Calculated properties

tetragonal AlIn2As3 (I-4m2), neutral As antisite on the In site, 30-atom host supercell | HSE06@PBE | calculated largest energy gap near the Fermi level 0.708 eV | calculated energy of the lowest unoccupied state relative to the highest occupied state 0.708 eV
hexagonal Nb2Al (P6_3/mmc), (11-20) surface plane, 4.6 Å thick | PBEsol | WF 4.55 eV